DFT results

Crystal	Space group	System	Functional	Remark	Result	experimental value
ordered Sn0.5Ge0.5SSe	Pm	atomically thin sheet, 1 monolayer	PBE+D3(BJ)	doubtful	electron affinity (EA) 5.35 eV	-
As2CrKS7	C2	-	PBEsol0	-	largest local spin magnetic moment μ_spin 2.933 Bohr magnetons	-
3R-WS2	R3m	-	PBE0@PBE	-	theoretical min. direct gap 3.089 eV	smallest direct gap = 2.06 eV (3R, 77 K, A exciton transition energy, exciton binding not added)
FePtSi2	P2_1	(001) face, 9.4 Å thick film	WC	doubtful	work function Φ 4.90 eV	-